First-principles data

[HSE06 hybrid DFT] triclinic NaDyF₄ (space group P1) (remark: 4f levels left out): calculated least direct gap = 9.76 eV